[r2SCAN+rVV10] rutile TiO2 with 2 Ga for Ti and 1 O vacancy in 8 formula units, lowest arrangement found, (110) film clamped to the lattice of IrO2, space group P1 (remark: not checked against measurements; for one orientation of the dopants): strain energy with respect to the stress-free structure = 106.1 meV per formula unit, mean in-plane stress σ∥ (tension positive) = 6.5 GPa, basal-parameter misfit strain imposed on the film plane (+ tensile, − compressive) = -2.33 %, imposed in-plane lattice strain via the c-axis length (+ = tensile) = 6.29 %
[HSE06 on r2SCAN geometries] low-density a-InGaZnO₄ model with ρ = 4.75 g·cm⁻³, In atom (bonded to 5 O; to 6 O without the defect; 2.52 Å from the defect) at an O vacancy (charge +2; the missing O was bonded to 2 In and 1 Zn; nearest metals In at 2.5 Å, Zn at 2.6 Å, In at 2.7 Å, Ga at 3.3 Å and Ga at 3.6 Å) (remark: such values missed their lab check, which had only other elements; a learned potential made the glass; the structure isn't a minimum in HSE06; includes a lasting rearrangement of the glass): ¹¹⁵In C_Q = -132 MHz
[HSE06] In_Hf point defect close to the interface of amorphous HfO₂ on amorphous InGaZn₄O₇, 1.1 Å into the amorphous HfO2 from interface 1, at a site bonded to 7 O (remark: one site in one model; shallow levels aren't counted): stable charge state q at EF = EV (amorphous InGaZn₄O₇) = 0.00 e, charge state of lowest formation energy at the conduction band minimum of amorphous InGaZn₄O₇ = -1 e
[ωB97M-V//ωB97X-D3(BJ)] the gas-phase reaction MoO2Br2 + Si(OH)(OSiH3)3 → MoO(OSi(OSiH3)3)(OH)Br2, second reactant: a molecular model of a lone silanol; surface modeled: silica (remark: not checked against measurements): enthalpy of activation at 298 K (singlet pathway, from separated reactants) = 60.4 kJ mol⁻¹
[RPBE//rev-vdW-DF2] IrH(PF₃) dissociation into IrH and PF₃ on the Si-terminated (011) surface of IrSi (lattice axes b < a < c) (remark: a much lower path may exist; only an estimate, as no saddle converged): energy barrier for the surface reaction from the adsorbed initial state = 1.93 eV
[ωB97X-D3(BJ)] gaseous W(CO)5(N2), name: pentacarbonyl(dinitrogen)tungsten: Hirshfeld partial charge on tungsten = 0.03 e, minimum Hirshfeld charge on a single CO ligand = -0.06 e, most positive Hirshfeld charge on a single CO ligand = -0.01 e, Hirshfeld charge on the dinitrogen ligand = 0.06 e
[HSE06 ΔSCF on r2SCAN+rVV10 geometries] hydroxylated α-cristobalite SiO₂(101) (single silanols, 4.9 OH/nm²), C atom (bonded to 3 H and Al; one of 2 alike) of intact adsorbed AlMe2(OiPr), coverage 0.61 per nm² (remark: its lab check passed, but had no case like this): C 1s core-level binding energy (CLBE, from the surface's pre-adsorption vacuum level, aligned to one measured peak) = 288.60 eV
[r2SCAN on HSE06 geometries] diamond cubic silicon, Ge_Si-Siᵢ, charge -1, spin 1/2, about Cs symmetry, nucleus: Si with 4 Si at 2.36 to 2.37 Å, 2.94 Å from the atom with the most spin, mean of 2 alike (remark: probably depends on the cell's size; sensitive to the k-mesh; the isotropic part lacks core polarization): ²⁹Si isotropic hyperfine coupling constant = -91.8 MHz, anisotropic part b of the silicon-29 hyperfine interaction (where A∥ = a + 2b) = -2.09 MHz
[rev-vdW-DF2] 0°-aligned MoSe₂ homobilayer with a lateral offset midway between those of AbA BcB and AbA CaC stacking, at +4% biaxial strain, sites lettered from the bottom, anions in capitals (remark: not checked against measurements; sensitive to the choice of valence shells): relative energy with respect to AbA BcB stacking = 20.77 meV per unit cell, vertical separation between the closest atomic planes of neighboring layers = 3.201 angstrom
[B2GP-PLYP-D3(BJ)//ωB97X-D3(BJ)] dipolar dissociation (DD) channel e⁻ + GeHBr → Br⁻ + [GeH]⁺ + e⁻ (gas phase) (remark: not checked against measurements): Eth (thermochemical, 0 K) = 7.95 eV
[PBEsol] molybdenum disilicide (MoSi₂) [I4/mmm], C11b structure, under a constant hydrostatic pressure of 4 GPa, in shear on (110) along [1-11], other stresses relaxed, stress and strain counted from the hydrostatic state (remark: not checked against measurements): τ_ideal (true shear stress, first peak) = 31.1 GPa, engineering shear strain γ at the ideal shear strength = 24.5 %
[ωB97M-V//ωB97X-D3(BJ)] gas-phase reaction e + TeO₂Cl₂ → TeOCl₂ + O⁺ + 2e (remark: not checked against measurements): Eth (thermochemical, 0 K) = 15.68 eV
[r2SCAN] amorphous In-Ga-Zn oxide (In:Ga:Zn = 1:4:1), O atom (bonded to 3 Ga; 2.97 Å from the defect) at interstitial H (charge +1; as a hydroxyl; nearest metals Ga at 2.4 Å, Ga at 2.6 Å, In at 2.6 Å, Ga at 2.8 Å and Ga at 2.9 Å) (remark: not checked against measurements; a learned potential made the glass; includes a lasting rearrangement of the glass; without the cell's charged background, about 0.2 eV higher per unit of positive charge; with the core hole its sign may differ): ΔEB(O 1s, initial state) with respect to the pristine-film O average = 0.19 eV, ΔEB(O 1s, initial state) with respect to the same site in the defect-free cell = 0.37 eV
[RPBE//rev-vdW-DF2] elementary step Ru(acac)2* + O* → Ru(CH₃C(O)CHC(CH₂)O)(acac)* + OH* over Ru(10-15), acac: acetylacetonate (remark: this method puts whole depositions too far uphill): reaction energy with each species adsorbed separately = -0.25 eV
[LDA] antiparallel bilayer of ZrS2 on GaSe sliding from AbbA BaC to AbbA CbA stacking, sites lettered from the bottom, anions in capitals, strained to a common lattice (remark: not checked against measurements): peak interlayer shear stress (out of AbbA CbA stacking) = 464 MPa
[rev-vdW-DF2] EtOH adsorbed on bare β-Mo2N(001), coverage 0.69 per nm², intact (remark: the same calculation in r2SCAN+rVV10 missed its lab check; the surface is metastable, as it has a lower form): ΔE_ads (negative means binding) = -1.00 eV